{"formula": "rhombohedral PdMn3O8", "sg": "R-3m", "xc": "r2SCAN+U+rVV10", "single-axis rms displacement u_rms (Mn, 298 K) [angstrom]": 0.067, "single-axis rms displacement u_rms (Pd, 298 K) [angstrom]": 0.063, "single-axis rms displacement u_rms (O, 298 K) [angstrom]": 0.076}